Within r²SCAN, Sr2In2Sn3 [C2/m] is found to have a G-modulus of 21.6 GPa, a modulus of elasticity in tension of 54.9 GPa, a Poisson's ratio ν of 0.27, a mass per unit volume of 5.95 g/cm³, a bulk modulus of 39.1 GPa and a universal anisotropy of 0.32.
Cs2BaPu2O7 [I4/mmm] was studied in r2SCAN+U, where its E_f equals -2.84 eV atom⁻¹.
Within r2SCAN+rVV10, BaMo6Te8 [R-3] is found to have a resistivity–mean free path product along the worst axis of 114 ×10⁻¹⁶ Ω m².
SrZn3 [Pmmn] was studied in r²SCAN, where its E_f equals -0.24 eV atom⁻¹.
Within r²SCAN, V6FeSi [Pm-3] is found to have an interband contribution to ε_2 at 0.5 eV of 114, an interband contribution to ε_2 at 0.75 eV of 79, an interband contribution to ε_2 at 1 eV of 68, an interband contribution to ε_2 at 1.25 eV of 57, an interband contribution to ε_2 at 1.5 eV of 49 and an interband contribution to ε_2 at 2 eV of 31.
Rb3K2TlBr6 [C2/m] was studied in HSE06, where its calculated minimum direct energy gap equals 4.75 eV, its calculated E_g^SOC equals 4.46 eV and its calculated SOC-corrected minimum direct gap equals 4.46 eV.
Within r²SCAN, Sr2CuRuO6 [I4/m] is found to have an average volume per atom of 12.1 Å3/atom.
Y4ZnSe2 [C2/m] was studied in r2SCAN+rVV10, where its yttrium 4d occupation number per atom equals 2.2, its occupied Y 4d band center relative to the Fermi level equals -1.97 eV, its zinc 3d occupation number per atom equals 9.9, its occupied Zn 3d band center relative to the Fermi level equals -7.46 eV, its selenium 4p occupation number per atom equals 4.6 and its occupied Se 4p band center relative to the Fermi level equals -4.70 eV.